Computed values

hybrid DFT (HSE06) run on NbAu2 [P6/mmm], Zr substituting for Au, 5.56% Zr finished: electronic DOS in a window of about ±0.4 eV centered on the Fermi energy = 0.472 states/eV per atom
r2SCAN+D3(BJ) run on orthorhombic ZrI2Cl [Ama2], hafnium incorporated on the zirconium sublattice, site fraction 1/8 finished: electronic DOS in a window of about ±0.4 eV centered on the Fermi energy = 0.438 states/eV per atom
DFT-PBEsol run on Y4AlSe2 [P21/m], neutral Al vacancy, 28-atom cell (remark: doubtful: it relaxed to a cell whose proportions differ from the given one's by over 8%) finished: electronic DOS in a window of about ±0.4 eV centered on the Fermi energy = 0.757 states/eV per atom
hybrid DFT (HSE06) run on rhombohedral BiSnAg [R-3m], neutral silver interstitial, 24-atom supercell finished: electronic DOS in a window of about ±0.4 eV centered on the Fermi energy = 0.246 states/eV per atom
DFT (r2SCAN) run on cubic CuFr2F6 [Fm-3m], zinc incorporated on the copper sublattice, site fraction 1/4 (remark: doubtful: the cells may differ in a second way, such as a distortion that only some of them made, so their differences needn't come from the stated change) finished: electronic DOS in a window of about ±0.4 eV centered on the Fermi energy = 0.262 states/eV per atom, spin polarisation in the vicinity of the Fermi level = 96.01 %
DFT (r2SCAN) run on cubic Bi2Pd3S2 [I2_13], antimony incorporated on the bismuth sublattice, site fraction 1/8 finished: electronic DOS in a window of about ±0.4 eV centered on the Fermi energy = 0.256 states/eV per atom
hybrid DFT (HSE06) run on SrZr2Pt2 [I4/mmm], neutral Pt interstitial, 25-atom cell finished: electronic DOS in a window of about ±0.4 eV centered on the Fermi energy = 0.447 states/eV per atom
DFT-PBEsol run on tetragonal Nb3Ta2Zr [P4/mmm], neutral zirconium-site vacancy, 24-atom supercell finished: electronic DOS in a window of about ±0.4 eV centered on the Fermi energy = 1.406 states/eV per atom